Ba2Sc2Au2TeSe5 (Pm) by DFT-PBEsol -> E$_{f}$ -1.34 eV/atom
Ta$_{4}$AgAu (P1) by DFT-PBEsol (remark: doubtful: it relaxed to a cell whose proportions differ from the given one's by over 8%) -> volume 17.4 Å^3/atom
As$_{2}$Sb$_{2}$Te$_{2}$Se (P2$_{1}$/m) by DFT (LDA) -> theoretical E$_{gap}$ 0.00 eV
Pd$_{2}$AsTe (P2$_{1}$/c) by PET-OMat-S (machine-learned potential) -> lowest optical phonon frequency at Γ (imaginary shown as negative) 49.11 cm⁻¹